According to a mean-field microkinetic model on RPBE//rev-vdW-DF2 (worse than guessing on published processes), thermal ALD of Ru on Ru(10-15) from Ru(C2H5)Cp(CO)2, then H2 (doses: 10 Pa for 2 s then 100 Pa for 10 s, with 5 s purges) (remark: this model missed its lab check; every site acts as a step edge in the model; the precursor already loosens a ligand as it lands; the model has no sink for the precursor's carbon, so any that stays limits growth; no growth of Ru, with solid C favoured; that may be false, as this functional puts deposition too far uphill) has a net GPC (Ru, 300 °C) of 0.0091 atoms/nm² and a net GPC (Ru, 400 °C) of 0.010 atoms/nm².